Simulation summary

## Pb4SSeTe2 (P4/mmm)
SevenNet-l3i5 (machine-learned potential) results
shear modulus (VRH average): 19.75 GPa
Hill Young's modulus EH: 50.82 GPa
elastic constant C11: 66.12 GPa
elastic constant C12: 41.11 GPa
elastic constant C13: 11.76 GPa
elastic constant C33: 95.37 GPa